Crystal & Symmetry & Case & Theory & Remark & Result \\
\hline
BeCu$_{2}$Pt$_{6}$(0001) surface & #162 & - & r²SCAN & - & work function 5.42 eV \\
Cu$_{3}$Ge$_{2}$Ta$_{2}$O$_{12}$ & #201 & - & r2SCAN+U & - & density 7.48 g/cm³; energy above competing phases 21 meV/atom \\
Ga$_{2}$Cu$_{9}$Pd$_{4}$Ir & #65 & - & r²SCAN & - & volume 12.9 Å³ per atom \\
BiLuO$_{4}$ & #57 & - & HSE06+D3 & - & volume 12.3 Å³ per atom \\
Si$_{16}$O$_{31}$ & #149 & - & HSE06 & - & calculated band gap 6.56 eV \\
Zn$_{12}$CuTlS$_{14}$ & #1 & - & r2SCANh & - & calculated band gap 1.78 eV \\
ordered Mg$_{0.2}$Zn$_{0.8}$S & #44 & - & r²SCAN & - & bulk modulus 76 GPa \\
Cs2Cu3GaS4 & Ibam & - & r²SCAN & - & net magnetic moment 0.00 μB per atom \\
BiI$_{3}$ & #63 & - & r2SCAN+rVV10 & - & net magnetic moment 0.00 μB per atom \\
InNi$_{3}$N(11$\bar{2}$2) surface & #194 & - & BEEF-vdW, on RPBE's structures & - & adsorption energy of H by BEEF-vdW -0.80 eV \\
CO2 & Cmce & N on O's site & the study of a defect (r2SCAN+rVV10, along one configuration coordinate) & - & defect's Huang-Rhys factor 4.4; room-temperature width of the acceptor's emission band 0.62 eV \\
Cu$_{3}$CaO$_{4}$ & #223 & - & r²SCAN & - & shear modulus 71 GPa; Young's modulus 186 GPa \\
Ti$_{7}$S$_{8}$ & #38 & - & PBEsol & - & formation energy -1.54 eV per atom \\
CoRu3Si4 & Im-3m & (100) surface & r²SCAN & - & surface energy 1.51 J/m² \\
NbCsSe$_{2}$ & #194 & elements: metals & r2SCAN+rVV10 & - & energy of the cheapest swap of two unlike atoms 4.74 eV \\
BiCs$_{3}$O$_{3}$ & #198 & - & r²SCAN & - & shear modulus 7 GPa; Young's modulus 19 GPa \\
Sc$_{6}$GeTe$_{5}$ & #12 & - & r²SCAN & - & formation energy -1.29 eV per atom \\
monazite-type LaAsO4 & P21/c & - & HSE06 & - & calculated least direct gap 6.51 eV; density 5.53 g/cm³; energy above competing phases -168 meV/atom \\
GaAuCu & #189 & - & r²SCAN & - & density 12.39 g/cm³; energy above competing phases 82 meV/atom; cohesive energy 3.46 eV/atom; states at Fermi level 0.31 per eV per atom \\
BiCsO$_{2}$(110) surface & #15 & - & r²SCAN & - & surface energy 0.21 J/m² \\
Ru$_{8}$Ag$_{8}$O$_{27}$ & #160 & - & r²SCAN & - & largest atomic moment 1.27 μB; magnetisation 0.27 T; size of the spin polarisation at Fermi level 85 %; lead of parallel spins over the best other order -17 meV per magnetic atom \\
LiTiSiO4 & Pnma & (010) surface & r²SCAN & may be polar & surface energy 1.20 J/m² \\
Cs6ZnSb2Te & R-3m, #166 & - & HSE06 & - & calculated least direct gap 1.88 eV; calculated band gap with spin-orbit coupling 1.58 eV \\
AgPd$_{6}$Ca & #194 & - & r²SCAN & - & density 10.11 g/cm³; energy above competing phases 32 meV/atom; cohesive energy 3.97 eV/atom; states at Fermi level 0.97 per eV per atom \\